At the RPBE level, the (11-23) surface of Co3NiAlSi3 [R3] shows a RPBE ΔE_ads(*C) of 2.06 eV.